a mean-field microkinetic model on optB88-vdW//rev-vdW-DF2 (worse than guessing on published processes) run on thermal ALD of Rh on Rh(211) using CpRh(C2H4)2 followed by HCOOH, doses: 10 Pa for 2 s then 100 Pa for 10 s, with 5 s purges (remark: this model missed its lab check; every site acts as a step edge in the model; the precursor already loosens a ligand as it lands; the model has no sink for the precursor's carbon, so any that stays limits growth; no growth of Rh, with solid C favoured; that may be false, as this functional puts deposition too far uphill) finished: net GPC (Rh, 100 °C) = 0.00 atoms/nm²
a mean-field microkinetic model on optB88-vdW//rev-vdW-DF2 (worse than guessing on published processes) run on thermally driven atomic layer deposition of RhSi on RhSi(011) (MnP prototype, b < a < c, Si termination) with a three-pulse RhH(PF3)4–SiCl4–H2 cycle, doses: 10 Pa for 2 s then 100 Pa for 10 s then 100 Pa for 10 s, with 5 s purges (remark: this model missed its lab check; growth from the precursor alone may be false; self-limited growth, off the film's composition, with solid Rh2P favoured) finished: net GPC (Rh, 300 °C) = 0.17 atoms/nm², net GPC (Si, 300 °C) = 0.10 atoms/nm², net GPC (Rh, 400 °C) = 1.2 atoms/nm², net GPC (Si, 400 °C) = 0.71 atoms/nm²